DFT results

Task: estimate the HSE06 result for Y₅O₄(TeO₃)₂Br₃ in C2/m.
Answer: calculated smallest direct gap 4.59 eV, calculated band-gap energy (incl. SOC) 4.46 eV and calculated smallest direct gap including spin–orbit coupling (SOC) 4.52 eV

Q: What does r2SCAN give for Mn3Ru4Ga in Pmmm?
A: The real part of the dielectric constant at a wavelength of 633 nm is 3.1 and the imaginary relative permittivity (2nk) at 633 nm is 26.